Calculations on As at infinite dilution in TiVC<sub>2</sub> in R-3m, #166 with DFT-LDA yield an enthalpy of solution of As substituting for C of 2.76 eV, a ΔH<sub>sol</sub>(As on C site) at saturation of 3.12 eV and a ΔV per As-for-C substitution of 12.3 Å³.

With DD-RSH-CAM with spin-orbit coupling, we obtain for ordered CuAlSe<sub>1.5</sub>S<sub>0.5</sub> in C2, #5 an offset of the lowest direct gap above the band gap calculated with DD-RSH-CAM of 0.00 eV.

Calculations on a neutral copper monovacancy in CuGaTeSe in Cc, #9 with r2SCAN meta-GGA yield a total magnetic moment change ΔM upon vacancy formation of 0.00 Bohr magnetons.

Calculations on the (12-2) surface of TaPt3 in P21/m with r2SCAN meta-GGA yield a surface energy σ of 2.2 J/m^2.

With r2SCAN meta-GGA, we obtain for Fe6Ga2Al in C2/m a formation energy of -0.1 eV per atom.

With r2SCAN+U, we obtain for a (110)-oriented inverse spinel nickel ferrite surface in Imma, #74 (on: anion) an adsorption energy E<sub>ads</sub> of CH<sub>3</sub> on a surface anion of -0.58 eV.

With r2SCAN meta-GGA, we obtain for Gd<sub>3</sub>Cu<sub>2</sub>ZnSb<sub>4</sub> in I-42d, #122 a volumetric mass density of 8.41 g cm⁻³, an energy relative to competing phases of 107 meV/atom, an E<sub>coh</sub> per atom of 3.89 eV per atom and a total DOS at the Fermi energy of 0.34 per eV per atom.

Calculations on a neutral lead monovacancy in BaPb<sub>3</sub>Te<sub>4</sub> in R-3m, #166 with r2SCAN+rVV10 yield a total magnetic moment change ΔM upon vacancy formation of 0.00 Bohr magnetons.

Calculations on a (010)-oriented ZnZrNb<sub>2</sub>O<sub>8</sub> surface in C2/c, #15 with HSE06, as a correction to r2SCAN+rVV10 yield an IP_HSE06 of 8.50 eV and an E<sub>vac</sub> − E<sub>CBM</sub> (HSE06, most stable face) of 3.64 eV.

With r2SCAN+rVV10, we obtain for MnPt2Al4 in R-3m a magnetic moment per atom of 0.0 μ_B/atom.

With HSE06 hybrid DFT, we obtain for Sr<sub>2</sub>H<sub>3</sub>I in P-3m1, #164 a computed E<sub>g</sub> (direct) of 3.61 eV.

With G0W0@r2SCAN, we obtain for Hf<sub>3</sub>GeO<sub>8</sub> in I-42m, #121 (start: r²SCAN) a smallest direct energy gap from single-shot GW with r²SCAN orbitals and eigenvalues of 7.13 eV and a direct QP gap minus fundamental QP gap (G_0W_0 from r2SCAN) of 0.22 eV.